r²SCAN gives HfN (hafnium nitride) (#194) (remark: doubtful) a c-axis lattice parameter of 5.589 Å. LDA (VWN) predicts that WHfS2Se2 (P-6m2) has a DOS near E<sub>F</sub> (about ±0.2 eV) of 0.201 states/eV per atom. PBE+U predicts that Rb4K2Mn2O5 (P42/mnm) has a net magnetization of 0.00 Bohr magnetons per atom. GGA-PBE predicts that WPtPd<sub>2</sub>Si<sub>4</sub> (#6) (in the CoPtPd<sub>2</sub>Si<sub>4</sub> lattice) has a DOS near E<sub>F</sub> (about ±0.2 eV) of 0.423 states/eV per atom.